| formula | space group | system | method | out-of-plane strain normal to (001) [%] |
|---|---|---|---|---|
| Y2BiO2 | #139 | -0.75% biaxial strain parallel to (001) | DFT (PBEsol) | 0.479 |
| RbZn4As3 | #123 | -0.75% biaxial strain parallel to (001) | DFT (PBE) | 0.535 |
| Sr2AsF | #123 | -2% biaxial strain parallel to (001) | DFT (PBEsol) | 0.459 |
| rutile titanium(IV) oxide | #136 | -1.5% biaxial strain parallel to (001) | DFT (PBE) | 1.011 |
| Cs2SnPbCl6 | #123 | -1% biaxial strain parallel to (001) | DFT (PBEsol) | 0.302 |
| Mg6CdFeO8 | P4/mmm | +1% biaxial strain in the (001) plane | DFT (PBE) | -0.832 |
| Li2ZnSnSe4 | I-4 | +2% biaxial strain in the (001) plane | DFT (PBE) | -2.454 |
| L10 PdHg | - | +3% biaxial strain parallel to (001) | DFT (PBE) | -4.963 |
| BaSrTi2O6 | I4mm | -1.2% biaxial strain in the (001) plane | DFT (r2SCAN) | 1.510 |
| ScGaP2O8 | #81 | +2% biaxial strain parallel to (001) | DFT (PBEsol) | -1.229 |
| BaSrHf2O6 | #123 | +0.75% biaxial strain parallel to (001) | DFT (PBEsol) | -0.325 |
| alpha-tin(II) oxide | - | -1.2% biaxial strain parallel to (001) | PBE+D3(BJ) | 0.796 |